Calculated properties

formula	case	method	remark	result
non-crystalline In–Ga–Zn oxide with [In]:[Ga]:[Zn] = 1:1:4	Ga atom (bonded to 4 O at 1.83 to 1.87 Å), defect-free, melt-quenched sample 2	LAK on r2SCAN geometries	such values missed their lab check; a learned potential made the glass	quadrupole coupling C_Q of ⁷¹Ga 14.7 MHz
amorphous InGaZnO₄ quenched at 3 K/ps	Ga atom (bonded to 4 O at 1.82 to 1.86 Å), defect-free, melt-quenched sample 5	DFT (r2SCAN)	such values missed their lab check; a learned potential made the glass	quadrupole coupling C_Q of ⁷¹Ga 5.8 MHz; field-gradient asymmetry η 0.71
In-Ga-O in the amorphous phase (In:Ga at. ratio 1:1)	Ga atom (bonded to 4 O; 3.97 Å from the defect) at an O vacancy holding two H (charge 0; as two H on metals; the missing O was bonded to 1 In and 2 Ga; nearest metals Ga at 1.9 Å, Ga at 2.0 Å, In at 2.2 Å, In at 3.2 Å and Ga at 3.2 Å)	LAK on r2SCAN geometries	such values missed their lab check; a learned potential made the glass; the sign means little, as η is near 1	quadrupole coupling C_Q of ⁷¹Ga 28.3 MHz
amorphous Ga₂O₃	Ga atom (bonded to 4 O; 2.59 Å from the defect) at an O vacancy (charge 0; the missing O was bonded to 3 Ga; nearest metals Ga at 1.1 Å, Ga at 1.7 Å, Ga at 2.6 Å, Ga at 3.1 Å and Ga at 3.5 Å)	DFT (r2SCAN)	such values missed their lab check; a learned potential made the glass	quadrupole coupling C_Q of ⁷¹Ga 30.6 MHz; field-gradient asymmetry η 0.64
amorphous In-Ga-Zn oxide (In:Ga:Zn = 1:2:1)	Ga atom (bonded to 4 O at 1.81 to 1.92 Å) (the highest in coupling of 3 such), defect-free, quenched sample 2	DFT (r2SCAN)	such values missed their lab check; a learned potential made the glass	quadrupole coupling C_Q of ⁷¹Ga 18.4 MHz; field-gradient asymmetry η 0.74
non-crystalline In–Ga–Zn oxide with [In]:[Ga]:[Zn] = 5:1:6	Ga atom (bonded to 4 O at 1.82 to 1.92 Å), defect-free, melt-quenched sample 2	LAK on r2SCAN geometries	such values missed their lab check; a learned potential made the glass	quadrupole coupling C_Q of ⁷¹Ga -15.9 MHz
non-crystalline In–Ga–Zn oxide with [In]:[Ga]:[Zn] = 2:1:1	Ga atom (bonded to 4 O; 3.85 Å from the defect) at an O vacancy (charge +2; the missing O was bonded to 3 In and 1 Zn; nearest metals Zn at 2.1 Å, In at 2.2 Å, In at 2.8 Å, In at 2.9 Å and Ga at 3.1 Å)	LAK on r2SCAN geometries	such values missed their lab check; a learned potential made the glass; includes a lasting rearrangement of the glass	quadrupole coupling C_Q of ⁷¹Ga 14.1 MHz
Ga-Zn-O in the amorphous phase (Ga:Zn at. ratio 2:1)	Ga atom (bonded to 4 O at 1.83 to 1.86 Å), defect-free, melt-quenched sample 1	LAK on r2SCAN geometries	such values missed their lab check; a learned potential made the glass	quadrupole coupling C_Q of ⁷¹Ga -9.5 MHz
non-crystalline In–Ga–Zn oxide with [In]:[Ga]:[Zn] = 1:3:2	Ga atom (bonded to 4 O at 1.77 to 1.89 Å), defect-free, melt-quenched sample 5	DFT (r2SCAN)	such values missed their lab check; a learned potential made the glass	quadrupole coupling C_Q of ⁷¹Ga -20.1 MHz; field-gradient asymmetry η 0.34
non-crystalline In–Ga–Zn oxide with [In]:[Ga]:[Zn] = 2:1:3	Ga atom (with a share of the trapped electrons; neighbours O at 1.85, 1.93 and 1.98 Å; nearest metal Ga at 2.41 Å; 4.66 Å from the defect) at interstitial H (charge -1; as a hydroxyl; nearest metals Ga at 2.4 Å, Zn at 2.5 Å, Zn at 2.5 Å, In at 2.5 Å and Zn at 2.6 Å)	DFT (r2SCAN)	such values missed their lab check; a learned potential made the glass; it may ionize in a larger cell; metals trap two of the electrons, and in HSE06 such forms are almost never as stable as charge +1; includes a lasting rearrangement of the glass	quadrupole coupling C_Q of ⁷¹Ga -31.7 MHz; field-gradient asymmetry η 0.37
amorphous In-Ga oxide (In:Ga = 2:1)	Ga atom (bonded to 4 O; 3.62 Å from the defect) at an O vacancy (charge 0; the missing O was bonded to 1 In and 2 Ga; nearest metals In at 1.7 Å, Ga at 1.8 Å, Ga at 2.5 Å, Ga at 3.3 Å and In at 3.4 Å)	HSE06 on r2SCAN geometries	such values missed their lab check; a learned potential made the glass; includes a lasting rearrangement of the glass	quadrupole coupling C_Q of ⁷¹Ga 18.8 MHz
non-crystalline In–Ga–Zn oxide with [In]:[Ga]:[Zn] = 1:4:1	Ga atom (bonded to 4 O; 3.14 Å from the defect) at interstitial H (charge -1; as H on metal; nearest metals Ga at 1.6 Å, Ga at 1.7 Å, Ga at 2.9 Å, Ga at 3.1 Å and Ga at 3.2 Å)	HSE06 on r2SCAN geometries	such values missed their lab check; a learned potential made the glass; usually not the lowest form at this charge; the sign means little, as η is near 1	quadrupole coupling C_Q of ⁷¹Ga -15.0 MHz
amorphous Ga-Zn oxide (Ga:Zn = 5:1)	Ga atom (bonded to 5 O at 1.87 to 1.99 Å), defect-free, quenched sample 2	DFT (r2SCAN)	such values missed their lab check; a learned potential made the glass	quadrupole coupling C_Q of ⁷¹Ga -13.8 MHz; field-gradient asymmetry η 0.73
amorphous In-Ga oxide (In:Ga = 1:2)	Ga atom (bonded to 5 O at 1.86 to 2.06 Å) (the higher in coupling of 2 such), defect-free, quenched sample 1	r2SCAN with semicore states	such values missed their lab check; a learned potential made the glass	quadrupole coupling C_Q of ⁷¹Ga -17.7 MHz
non-crystalline In–Ga–Zn oxide with [In]:[Ga]:[Zn] = 2:2:1	Ga atom (bonded to 5 O; to 6 O without the defect; 2.45 Å from the defect) at interstitial H (charge +1; as a hydroxyl; nearest metals Ga at 2.5 Å, Ga at 2.5 Å, In at 2.6 Å, Ga at 2.7 Å and In at 3.1 Å)	DFT (r2SCAN)	such values missed their lab check; a learned potential made the glass	quadrupole coupling C_Q of ⁷¹Ga -27.0 MHz; field-gradient asymmetry η 0.61
non-crystalline In–Ga–Zn oxide with [In]:[Ga]:[Zn] = 1:3:6	Ga atom (with a share of the trapped electrons; neighbours O at 1.83, 1.86 and 2.04 Å; nearest metal Ga at 2.41 Å; 1.7 Å from the defect) at an O vacancy holding one H (charge -1; as H on metal; the missing O was bonded to 1 In, 2 Ga and 1 Zn; nearest metals Ga at 1.7 Å, Ga at 1.7 Å, Zn at 1.9 Å, In at 2.6 Å and Ga at 3.2 Å)	LAK on r2SCAN geometries	such values missed their lab check; a learned potential made the glass; metals trap two of the electrons, and in HSE06 such forms are almost never as stable as charge +1	quadrupole coupling C_Q of ⁷¹Ga 31.1 MHz; field-gradient asymmetry η 0.58
amorphous In-Ga-Zn oxide (In:Ga:Zn = 4:1:1)	Ga atom (bonded to 4 O; 3.29 Å from the defect) at interstitial H (charge -1; as H on metal; nearest metals In at 1.8 Å, In at 1.9 Å, Zn at 3.1 Å, In at 3.3 Å and Ga at 3.3 Å)	LAK on r2SCAN geometries	such values missed their lab check; a learned potential made the glass; usually not the lowest form at this charge	quadrupole coupling C_Q of ⁷¹Ga -11.1 MHz
amorphous In-Ga-Zn oxide (In:Ga:Zn = 1:1:2)	Ga atom (bonded to 4 O at 1.78 to 1.95 Å), defect-free, quenched sample 6	LAK on r2SCAN geometries	such values missed their lab check; a learned potential made the glass	quadrupole coupling C_Q of ⁷¹Ga 24.6 MHz